Computed values

[MN12-SX] NaBC [P6̄m2]: computed E_g = 0.9 eV
[DFT-PBEsol] Ti2Co3Al [Cmmm]: N(E) within ~0.2 eV of E_F = 0.693 states/eV per atom, near-E_F spin polarization = 27.57 %, G_H = 87.21 GPa, Young's modulus (Voigt–Reuss–Hill average) = 225.9 GPa, maximum atom-resolved spin moment = 0.689 μB, Poisson's ratio ν_H in the Hill approximation = 0.295
[rev-vdW-DF2] WSTe [R3m] (remark: doubtful): c-axis κ_lat at 300 K = 3.262 W/m·K
[DFT-PBEsol] CaSc2TiO6 [R-3]: enthalpy of formation = -3.4 eV/atom